r²SCAN ΔSCF run on monoclinic Ga2O3, pair made of Zr substituting for Ga and Be substituting for Ga, charge 0, on the Ga site with 4 O at 1.84 to 1.87 Å and the Ga site with 6 O at 1.94 to 2.08 Å, atom: Be with 4 O at 1.62 to 1.74 Å, part of the defect (remark: such values missed their lab check, which had only other elements) finished: Be 1s binding energy minus that of beryllium substituting for gallium in charge state -1 = 0.51 eV
r²SCAN ΔSCF run on c-BAs, pair made of the As vacancy and Be substituting for B, charge 0, atom: Be with 3 As at 2.18 Å, part of the defect (remark: such values missed their lab check, which had only other elements; one k-point can split like atoms by about 0.3 eV) finished: Be 1s binding energy minus that of beryllium substituting for boron in charge state -1 = 1.70 eV
r²SCAN ΔSCF run on 4H-SiC (P63mc), Be substituting for C, 4H polytype, charge -2, on the C site with 4 Si at 1.89 Å, atom: Be with 4 Si at 1.95 Å, part of the defect (remark: such values missed their lab check, which had only other elements; metastable, as the same atoms form a lower defect) finished: Be 1s binding energy minus that of beryllium substituting for silicon in charge state -2 = -4.17 eV
PBEsol ΔSCF on r²SCAN geometries run on GaN (gallium nitride), pair made of F in an interstitial position and Be substituting for Ga, charge 0, atom: Be with 1 F at 1.62 Å and 3 N at 1.72 to 1.79 Å, part of the defect (remark: such values missed their lab check, which had only other elements) finished: Be 1s binding energy minus that of beryllium substituting for gallium in charge state -1 = 0.81 eV
r²SCAN ΔSCF run on wurtzite AlN (P63mc), Be on Al's site next to a vacancy of N, charge 0, atom: Be with 3 N at 1.71 Å, part of the defect (remark: such values missed their lab check, which had only other elements) finished: Be 1s binding energy minus that of beryllium substituting for aluminum in charge state -1 = 0.69 eV